compound  space group  system  theory  VBM depth below vacuum [eV]
Ge5Nb12SiTe24  P-1  (100)-oriented surface  r2SCAN+rVV10  4.6
YBiSc2(BO3)4  R-3  (01-18)-oriented surface  r2SCAN  6.5